Simulation summary

We ran PBEsol on Sc5GaTe4 in #87 and found that its volume per atom is 23.7 Å3/atom.
We ran HSE06 on a neutral Sr interstitial in Sr2LaNbN4 in Pmn21 (32-atom cell, from the pure elements) (remark: doubtful: it includes the strain energy of another functional's geometry) and found that its ΔEf is 3.71 eV.
When CsAsH2 (0 1 0) in #8 (8.9 Å thick layer) is calculated with HSE06, the E_vac − E_VBM is 3.73 eV.
When substitutional Al on the Pb site in CaPb4S5 in #87 (1 out of 12) is calculated with AM05, the theoretical largest gap near EF is 1.244 eV and the theoretical energy gap between occupied and unoccupied states is 0.000 eV.
We ran HSE06 on indium phosphide (1 0 0) in #136 (7.2 Å thick layer) and found that its average distance from each atom to its closest neighbor is 2.489 Å, its slab thickness d between the centres of the outermost atoms is 4.844 Å and its shortest interatomic distance is 2.455 Å.
When a two-dimensional structure of TiBi in #129 (number of layers: 1) is calculated with WC, the density of states N(E) averaged over approximately EF ± 0.2 eV is 0.810 states/eV per atom.
When substitutional In on the W site in a sheet of WMoS3Se (1 out of 6) is calculated with PBEsol, the a is 3.218 Å, the unit-cell parameter b is 5.584 Å, the vertical distance between the top and bottom atoms is 3.336 Å, the mean dopant-site bond length (CN = 6) is 2.621 Å and the relative change in area per atom is 2.966 %.
When IrPdZnSn in #119 is calculated with MS0 (remark: doubtful: it includes the strain energy of another functional's geometry), the formation energy per atom is -0.32 eV/atom.